{"formula": "CaFe2O4-type CaGa2O4(011) surface", "xc": "r²SCAN", "surface energy [J/m²]": 1.50}
{"formula": "Sm3BiO6", "sg": "R-3", "xc": "r²SCAN", "formation energy [eV per atom]": -3.07}
{"formula": "Ca7PbTi8Te8O48", "sg": "P312, #149", "xc": "r²SCANh", "density [g/cm³]": 4.76, "energy above competing phases [meV/atom]": 3}
{"formula": "YNi4Pt(100) surface", "sg": "Cmmm, #65", "xc": "r²SCAN", "surface energy [J/m²]": 2.12}
{"formula": "Re3Ni", "sg": "P6_3/mmc, #194", "xc": "r²SCAN+rVV10", "volume [Å³ per atom]": 13.5}
{"formula": "YPt2Sn(21-30) surface", "sg": "P6_3/mmc, #194", "xc": "r²SCAN+rVV10", "surface energy [J/m²]": 1.67}
{"formula": "antiperovskite Co3ZnC", "xc": "r²SCAN", "shear modulus [GPa]": 93, "Young's modulus [GPa]": 243}
{"formula": "NaAg2CuTe2", "sg": "R3m, #160", "xc": "r²SCAN", "shear modulus [GPa]": 14, "Young's modulus [GPa]": 36}
{"formula": "ScNbSb", "sg": "I4/mmm, #139", "xc": "r²SCAN", "bulk modulus [GPa]": 111}
{"formula": "CuGaTeSe", "sg": "I2_12_12_1, #24", "xc": "r²SCAN with spin-orbit coupling", "overall share of the valence edge's spins on one axis in r2SCAN [%]": 87, "spin splitting at the conduction edge in r2SCAN [meV]": 0.000, "linear coefficient of the conduction edge's spin splitting in r2SCAN [eV Å]": 0.13, "share of Rashba's pattern in the conduction edge's spins in r2SCAN [%]": 0.00, "share of the conduction edge's spins on one axis in r2SCAN [%]": 72, "overall share of the conduction edge's spins on one axis in r2SCAN [%]": 72}
{"formula": "Sr2Al2O5", "sg": "Ima2, #46", "xc": "HSE06", "computed least direct gap [eV]": 4.56}
{"formula": "CaMg7In8Se16S4", "sg": "P3m1, #156", "xc": "HSE06+D3", "formation energy [eV per atom]": -1.07}
{"formula": "TmZr5(0001) surface", "sg": "P-62m, #189", "case": "slab: large", "xc": "RPBE", "adsorption energy of OH by RPBE [eV]": -2.21}
{"formula": "Mg3Ga2Ge3", "sg": "Pnma, #62", "xc": "r²SCAN", "volume [Å³ per atom]": 19.4}
{"formula": "Na2Sn2Se3", "sg": "P2_1/c, #14", "xc": "r²SCAN+rVV10", "formation energy [eV per atom]": -0.77}
{"formula": "La3NiZn3", "sg": "Cmcm, #63", "xc": "r²SCAN", "mean energy of a set of vacancies [eV]": 1.09}